Within r²SCAN, Y₃Si₅(0001)/Si(111) contact with Bi dopant atoms on interfacial Si sites (1.3×10¹⁴ per cm²) (remark: a lone dopant may differ; an idealized interface; this method failed its lab check) is found to have an energy at the Si site in the second atomic layer of Y₃Si₅ relative to the main interface site of 0.09 eV and an energy at the Si site in bulk Y₃Si₅ relative to the main interface site of -0.54 eV.
Within r²SCAN, B impurity on a mixed (Ge,Si) site at the interface between Ti₅Si₃(0001) and Si₀.₅Ge₀.₅(111) (1.88×10¹⁴ per cm²) (remark: another sort of site lies lower; the contact is strongly strained; an idealized interface; this method failed its lab check) is found to have an energy at the Si site in the second atomic layer of Ti₅Si₃ relative to the main interface site of 0.00 eV, an interstitial site energy in the bulk-like region of Ti₅Si₃, referenced to the main interfacial site of -1.02 eV and an energy at the Si site in bulk Ti₅Si₃ relative to the main interface site of 2.19 eV.
Within r²SCAN, H as an interstitial at the interface of GaP on Si(001) (1.69×10¹⁴ per cm²) is found to have an energy change on moving from the main interface site to an interstitial site in the bulk of silicon of 0.06 eV, a ΔE (interface interstitial minus main interface site) of 0.00 eV and an interstitial site energy in the bulk-like region of GaP, referenced to the main interfacial site of 0.42 eV.
Within r²SCAN, S_Si substitutional defect at the Si(110)/C49-TiSi₂(021) interface (1.19×10¹⁴ per cm²) (remark: another sort of site lies lower; the contact is strongly strained; an idealized interface; this method failed its lab check) is found to have a substitutional impurity energy on the Si site in the second atomic layer of C49-TiSi₂, relative to the main interface site of 0.12 eV, an E(X_Si, C49-TiSi₂ atomic layer 4) − E(X, main interface site) of 0.00 eV and an energy cost of moving the impurity from the main interface site to a substitutional Si site in the bulk of C49-TiSi₂ of 1.37 eV.
substitutional C on the Ge site at the GaAs/Ge(110) interface (1.46×10¹⁴ per cm²) was studied in HSE06, where its site energy w.r.t. the main interface site (substitutional, bulk-like Ge) equals 0.21 eV and its E(Ge site, 1st atomic layer of Ge) − E(main interface site) equals 0.00 eV.
Within r²SCAN, C in place of Si at the interface of SiO2 on Si(110), abrupt model (1.59×10¹⁴ per cm²) (remark: energies inside the oxide are probably several eV too high; an idealized interface; this method failed its lab check) is found to have a site energy w.r.t. the main interface site (substitutional, bulk-like Si) of 0.32 eV, an energy on the substitutional site in the fifth atomic layer of Si relative to the main interface site of 0.29 eV, a ΔE (substituting for Si in Si atomic layer 3, relative to the main interface site) of 0.16 eV, an energy for Si-site substitution in the second atomic layer of Si with respect to the main interfacial site of 0.00 eV, an E(Si site, 1st atomic layer of Si) − E(main interface site) of 0.39 eV and an energy at the Si site in bulk SiO₂ relative to the main interface site of 5.57 eV.
Within HSE06, Ti substituting for Ni at the type-B NiSi₂(111)/Si(111) interface (1.95×10¹⁴ per cm²) (remark: another sort of site lies lower; an idealized interface; the same calculation in r2SCAN failed its lab check) is found to have an energy at the Ni site in the second atomic layer of NiSi₂ relative to the main interface site of 0.00 eV, a ΔE vs. main interface site (Si site, 3rd atomic layer of NiSi₂) of -1.35 eV and an energy at the Ni site in bulk NiSi₂ relative to the main interface site of -0.14 eV.
Within r²SCAN, S in place of Ge or Si at the interface of Si on Si0.75Ge0.25(001) (1.66×10¹⁴ per cm²) (remark: the alloy is an ordered stand-in) is found to have an energy at the Si site in bulk Si₀.₇₅Ge₀.₂₅ relative to the main interface site of 0.09 eV, an energy at the Ge site in bulk Si₀.₇₅Ge₀.₂₅ relative to the main interface site of -0.01 eV, a relative energy (Ge-site substitution in the 6th Si₀.₇₅Ge₀.₂₅ atomic layer vs. main interfacial site) of -0.01 eV, a ΔE vs. main interface site (Ge site, 3rd atomic layer of Si₀.₇₅Ge₀.₂₅) of 0.00 eV, an energy at the Ge site in the second atomic layer of Si₀.₇₅Ge₀.₂₅ relative to the main interface site of 0.00 eV and a relative energy E_rel at the silicon site in the 1st atomic plane of Si₀.₇₅Ge₀.₂₅ (main interface site taken as zero) of 0.05 eV.
TiSi(101)/Si(001) contact with Sb dopant atoms on interfacial Si sites (1.69×10¹⁴ per cm²) was studied in HSE06 (remark: a nearly equal site gives another shift; an idealized interface; the same calculation in r2SCAN failed its lab check), where its site energy w.r.t. the main interface site (substitutional, bulk-like Si) equals 0.84 eV, its ΔE (substituting for Si in Si atomic layer 3, relative to the main interface site) equals 0.35 eV, its energy for Si-site substitution in the second atomic layer of Si with respect to the main interfacial site equals 0.00 eV, its relative energy E_rel at the silicon site in the 1st atomic plane of TiSi (main interface site taken as zero) equals 0.02 eV and its energy at the Si site in bulk TiSi relative to the main interface site equals 1.38 eV.
Bi in place of Ge or Si at the interface of Si0.5Ge0.5 on Si(001) (1.69×10¹⁴ per cm²) was studied in HSE06 (remark: the alloy is an ordered stand-in), where its site energy w.r.t. the main interface site (substitutional, bulk-like Si) equals 0.01 eV, its ΔE (substituting for Si in Si atomic layer 3, relative to the main interface site) equals 0.00 eV, its energy at the Ge site in the second atomic layer of Si₀.₅Ge₀.₅ relative to the main interface site equals 0.00 eV and its energy at the Ge site in bulk Si₀.₅Ge₀.₅ relative to the main interface site equals 0.04 eV.
lanthanum impurity on the Si site at the Si(001)/SiO₂ interface, structural model including a dimer (1.69×10¹⁴ per cm²) was studied in r²SCAN (remark: energies inside the insulator are largely the cost of charging the slab; a lone dopant may differ; an idealized interface; this method failed its lab check), where its site energy w.r.t. the main interface site (substitutional, bulk-like Si) equals 2.53 eV, its energy at the substitutional site in the sixth Si atomic layer relative to the main interface site equals 2.53 eV, its ΔE (substituting for Si in Si atomic layer 3, relative to the main interface site) equals 2.52 eV, its ΔE(X_Si, interface) vs. main interface site equals 1.10 eV, its E(Si site, 1st atomic layer of Si) − E(main interface site) equals 0.00 eV and its interstitial site energy in the bulk-like region of SiO₂, referenced to the main interfacial site equals 2.60 eV.
Within r²SCAN, Se in place of Si at the interface of MoSi2(001) on Si(110) (1.59×10¹⁴ per cm²) (remark: the contact is strongly strained; an idealized interface; this method failed its lab check) is found to have a site energy w.r.t. the main interface site (substitutional, bulk-like Si) of 1.47 eV, an energy on the substitutional site in the fifth atomic layer of Si relative to the main interface site of 1.32 eV, an energy for Si-site substitution in the second atomic layer of Si with respect to the main interfacial site of 0.34 eV, an E(Si site, 1st atomic layer of Si) − E(main interface site) of 0.00 eV and an energy at the Si site in bulk MoSi₂ relative to the main interface site of 1.57 eV.